Within r2SCAN+SOC, rhombohedral Sc3FeCo8 (#160) is found to have an orbital moments (spins along c, Fe) of 0.082 μB and an orbital moments (spins along a, Fe) of 0.086 μB.